formula & space group & case & theory & theoretical minimum vertical band gap [eV] \\
\hline
Tl$_{2}$VSCl$_{5}$ & I4mm & (001)-plane biaxial strain: +2% & HSE12 & 2.507 \\
ordered GeSe$_{0.25}$Te$_{0.75}$ & Pm & - & GW (G0W0@HSE06) & 0.481 \\